{"formula": "Ga-Zn-O in the amorphous phase (Ga:Zn at. ratio 1:5)", "case": "Zn atom (bonded to 4 O; 3.96 Å from the defect) at an O vacancy holding two H (charge +2; as one H on metal and a hydroxyl; the missing O was bonded to 1 Ga and 3 Zn; nearest metals Ga at 1.8 Å, Zn at 1.9 Å, Zn at 2.5 Å, Ga at 3.2 Å and Zn at 3.2 Å)", "xc": "LAK on r²SCAN geometries", "remark": "such values missed their lab check; a learned potential made the glass", "⁶⁷Zn NMR quadrupolar coupling parameter C_Q [MHz]": 22.4}
{"formula": "amorphous phase of In-Ga-Zn-O with 1:1:2 cation stoichiometry", "case": "Zn atom (neighbours O at 1.85, 1.97 and 2.10 Å; H at 1.67 Å; nearest metal In at 3.03 Å; 1.67 Å from the defect) at an O vacancy holding one H (charge +1; as H on metal; the missing O was bonded to 2 In and 2 Zn; nearest metals Zn at 1.7 Å, In at 2.2 Å, In at 2.5 Å, Zn at 2.7 Å and Ga at 3.2 Å)", "xc": "r²SCAN", "remark": "such values missed their lab check; a learned potential made the glass", "⁶⁷Zn NMR quadrupolar coupling parameter C_Q [MHz]": -24.9, "η (EFG)": 0.87}
{"formula": "Ga-Zn-O in the amorphous phase (Ga:Zn at. ratio 1:2)", "case": "Zn atom (bonded to 4 O; 2.47 Å from the defect) at an O vacancy (charge 0; the missing O was bonded to 1 Ga and 3 Zn; nearest metals Ga at 1.4 Å, Zn at 2.0 Å, Zn at 2.4 Å, Zn at 2.5 Å and Ga at 3.4 Å)", "xc": "r²SCAN", "remark": "such values missed their lab check; a learned potential made the glass; includes a lasting rearrangement of the glass", "⁶⁷Zn NMR quadrupolar coupling parameter C_Q [MHz]": 28.2, "η (EFG)": 0.42}
{"formula": "amorphous phase of In-Ga-Zn-O with 2:1:1 cation stoichiometry", "case": "Zn atom (bonded to 4 O; 3.37 Å from the defect) at an O vacancy with one H 2.2 Å away (charge -1; as H on metal; the missing O was bonded to 1 In and 2 Ga; the metals nearest to the vacant site are Ga at 1.0 Å, Ga at 1.8 Å, In at 2.7 Å, In at 3.0 Å and Zn at 3.4 Å)", "xc": "r²SCAN", "remark": "such values missed their lab check; a learned potential made the glass; metals trap two of the electrons, and in HSE06 such forms are almost never as stable as charge +1", "⁶⁷Zn NMR quadrupolar coupling parameter C_Q [MHz]": -11.0, "η (EFG)": 0.82}
{"formula": "In-Zn-O in the amorphous phase (In:Zn at. ratio 1:3)", "case": "Zn atom (bonded to 4 O; 3.75 Å from the defect) at an O vacancy (charge +2; the missing O was bonded to 4 Zn; nearest metals Zn at 1.5 Å, Zn at 1.9 Å, Zn at 2.8 Å, Zn at 2.9 Å and Zn at 3.0 Å)", "xc": "HSE06 on r²SCAN geometries", "remark": "such values missed their lab check; a learned potential made the glass; includes a lasting rearrangement of the glass", "⁶⁷Zn NMR quadrupolar coupling parameter C_Q [MHz]": -14.4}
{"formula": "In-Zn-O in the amorphous phase (In:Zn at. ratio 2:1)", "case": "Zn atom (bonded to 4 O at 1.94 to 2.16 Å), defect-free, melt-quenched sample 7", "xc": "r²SCAN", "remark": "such values missed their lab check; a learned potential made the glass", "⁶⁷Zn NMR quadrupolar coupling parameter C_Q [MHz]": 24.4, "η (EFG)": 0.62}
{"formula": "Ga-Zn-O in the amorphous phase (Ga:Zn at. ratio 1:1)", "case": "Zn atom (bonded to 4 O at 1.86 to 2.11 Å), defect-free, melt-quenched sample 4", "xc": "r²SCAN", "remark": "such values missed their lab check; a learned potential made the glass", "⁶⁷Zn NMR quadrupolar coupling parameter C_Q [MHz]": -32.5, "η (EFG)": 0.57}
{"formula": "Ga-Zn-O in the amorphous phase (Ga:Zn at. ratio 2:1)", "case": "Zn atom (bonded to 4 O at 1.83 to 2.49 Å), defect-free, melt-quenched sample 7", "xc": "HSE06 on r²SCAN geometries", "remark": "such values missed their lab check; a learned potential made the glass", "⁶⁷Zn NMR quadrupolar coupling parameter C_Q [MHz]": 49.4}